We ran DFT-HSE06 on BeHgS5Zn3 (R3m) and found that its atomic volume is 19.9 Å^3/atom. When ordered Ga0.25Al0.75As (Amm2) is calculated with DFT-r2SCAN, the atomic volume is 22.9 Å^3/atom. We ran rev-vdW-DF2 on Ca2Cu4SeTe3 (Cm) (1.5 GPa) and found that its atomic volume is 22.4 Å^3/atom. We ran DFT-r2SCAN on GaNi2Zn (P4/mmm) and found that its atomic volume is 11.7 Å^3/atom. We ran vdW-DF-cx on Co2FeLa (R-3m) and found that its atomic volume is 16.8 Å^3/atom. When Z-phase CrNTa is calculated with DFT-PBEsol, the atomic volume is 10.9 Å^3/atom. We ran PET-OMat-S (machine-learned potential) on B2IrLaRu (I-4m2) and found that its atomic volume is 15.9 Å^3/atom. We ran PET-OMAD-S (machine-learned potential) on BeAg2SnTe4 (I-42m) and found that its atomic volume is 29.5 Å^3/atom. When Lu2PtAl3 (R-3m) is calculated with BEEF-vdW, the atomic volume is 18.8 Å^3/atom. When CGeSi2 (P-4m2) is calculated with AM05, the atomic volume is 15.0 Å^3/atom. When AuHf4Ir (P4/mmm) (under uniaxial strain of +2% in the [001] direction) is calculated with r2SCAN-L, the atomic volume is 19.7 Å^3/atom. We ran DFT (LDA) on MgSnZn2Te4 (I-4) and found that its atomic volume is 31.6 Å^3/atom.